Compound; Symmetry; System; Functional; Remark; Mean electron mass [m_e]
rhombohedral InGaSc2O6; R3; -; GGA-PBE; -; 0.42
rhombohedral AsSbI6; R3; 2D sheet, thickness 1 layer; PBE+D3(BJ); -; 0.36
Cd2HgZn2SeS4; Cm; -; GGA-PBE; -; 0.09
monoclinic HfZrSe4; C2/m; -; LDA; doubtful: the gap is so narrow that the bands may be inverted; 0.39
monoclinic MgNiCr2O8; C2/m; -; PBE+U; -; 2.06
YTaBr8; P2; -; LDA; -; 1.36
In3GaSe2S2; Pm; -; PBE+D3(BJ); -; 0.12
orthorhombic WMoO6; Pmc21; 2D sheet, thickness 1 layer; GGA-PBE; -; 0.49